DFT results

Crystal; Space group; Method; Result; observed
F5 Li1 Pt1 Rb2; P4/mmm, no. 123; r²SCAN+rVV10; "density 5.70 g/cm³; energy above competing phases 69 meV/atom; cohesive energy 4.04 eV/atom"; -
Al1 Au2 O2; P3̄m1, no. 164; r²SCAN; "density 12.14 g/cm³; energy above competing phases 64 meV/atom; cohesive energy 4.84 eV/atom; states at Fermi level 0.29 per eV per atom"; -
Cu5 Sb4 Te5; R3m, no. 160; r²SCAN; "density 6.17 g/cm³; energy above competing phases 25 meV/atom; cohesive energy 2.99 eV/atom; states at Fermi level 0.27 per eV per atom"; -
Mn1 Ni1 O2; R3̄m, no. 166; r²SCAN; "density 6.18 g/cm³; energy above competing phases 74 meV/atom; cohesive energy 4.93 eV/atom"; -
ordered Mg₀.₂₅Zn₀.₇₅Te; I4̄2m, no. 121; r²SCAN; "density 5.09 g/cm³; energy above competing phases 12 meV/atom; cohesive energy 2.57 eV/atom"; -
RHO-type zeolite SiO₂; -; r²SCAN; "density 1.45 g/cm³; energy above competing phases 22 meV/atom; cohesive energy 6.45 eV/atom"; "SiO2 (hexagonal quartz-like): density = 2.65 g/cm³; SiO2 (phase not stated): cohesive energy = 6.43 eV per atom (heats of formation)"
Be1 In2 O4; Pnma, no. 62; r²SCAN; "density 6.33 g/cm³; energy above competing phases 34 meV/atom; cohesive energy 4.99 eV/atom"; -
C1 O1 Tc3; P3̄m1, no. 164; PBEsol; "density 9.09 g/cm³; energy above competing phases 5 meV/atom; states at Fermi level 0.21 per eV per atom"; -
Ba3 O4 Ru1 Sb1 Sc1; P4/nmm, no. 129; r²SCAN+rVV10; "density 6.33 g/cm³; cohesive energy 5.75 eV/atom; states at Fermi level 0.116 per eV per atom"; -
Cu2HfI6; P21/c; r²SCAN+rVV10; "density 5.61 g/cm³; energy above competing phases 1 meV/atom; cohesive energy 3.28 eV/atom"; -
In1 Mg2 Na1 Te4; I4̄2m, no. 121; r²SCAN+rVV10; "density 4.09 g/cm³; energy above competing phases 26 meV/atom; cohesive energy 3.03 eV/atom"; -
As3 Ga1 O9; Cc, no. 9; r²SCAN; "density 4.20 g/cm³; energy above competing phases 34 meV/atom; cohesive energy 4.23 eV/atom"; -
Li25Zr12CN23; P1; r²SCAN; "density 4.35 g/cm³; energy above competing phases 26 meV/atom; cohesive energy 4.93 eV/atom"; -
Zn3Ga4Al3Ge3N13; P63; r²SCAN; "density 5.46 g/cm³; energy above competing phases 36 meV/atom; cohesive energy 4.56 eV/atom"; -
Ba12Ru3O17; Immm; r²SCAN; "density 6.37 g/cm³; energy above competing phases 17 meV/atom; cohesive energy 5.32 eV/atom; states at Fermi level 0.08 per eV per atom"; -
Al1 La1 O4 Sr1; I4mm, no. 107; r²SCAN; "density 5.94 g/cm³; energy above competing phases 5 meV/atom; cohesive energy 6.40 eV/atom"; Al1 La1 O4 Sr1 (tetragonal, I4/mmm): density = 5.93 g/cm³